First-principles data

r²SCAN+U predicts that tetragonal Co2PaUO8 [No. 119] has a magnetic moment of 0.08 μB per atom.